{"formula": "Al16Ir7Zr6", "sg": "Fm-3m", "xc": "DFT-r2SCAN", "Zr phonon band center [1/cm]": 150, "Ir phonon band center [1/cm]": 120, "Al phonon band center [1/cm]": 298}